Simulation summary

Al on Hf's site next to Si on Hf's site in monoclinic HfO2 [P21/c] (charge 0, spin 1/2, about C1 symmetry, nucleus: O with 1 O at 2.13 Å and 3 Hf at 2.14 to 2.20 Å, with the most spin) was studied in HSE06 (remark: a lower, rearranged state exists), where its smallest-magnitude principal value of the ¹⁷O hyperfine tensor equals 11.2 MHz, its intermediate-magnitude principal value of the ¹⁷O hyperfine tensor equals 12.3 MHz, its principal component of A(¹⁷O) with the largest absolute value equals -270 MHz and its core correction A1c to the ¹⁷O Fermi-contact hyperfine coupling equals 80.5 MHz.
Within HSE06, a vacancy on the oxygen sublattice complexed with a calcium-for-zirconium substitution in m-ZrO2 (charge +1, spin 1/2, on the O site with 3 Zr at a mean 2.09 Å, about C1 symmetry, nucleus: O with 4 Zr at 2.15 to 2.27 Å, 2.73 Å from the atom with the most spin) (remark: this charge is never the stable one) is found to have a smallest-magnitude principal value of the ¹⁷O hyperfine tensor of -0.50 MHz, an intermediate-magnitude principal value of the ¹⁷O hyperfine tensor of -0.59 MHz, a principal component of A(¹⁷O) with the largest absolute value of -11.9 MHz and a core correction A1c to the ¹⁷O Fermi-contact hyperfine coupling of 2.88 MHz.
Within HSE06, a molybdenum-for-aluminum substitution in α-Al2O3 (charge +2, spin 1/2, about C1 symmetry, nucleus: O with 3 Al at 1.89 to 2.05 Å and 1 Mo at 1.93 Å, 1.93 Å from the atom with the most spin) is found to have a smallest-magnitude principal value of the ¹⁷O hyperfine tensor of 7.88 MHz, an intermediate-magnitude principal value of the ¹⁷O hyperfine tensor of 9.94 MHz, a principal component of A(¹⁷O) with the largest absolute value of -25.3 MHz and a core correction A1c to the ¹⁷O Fermi-contact hyperfine coupling of 7.23 MHz.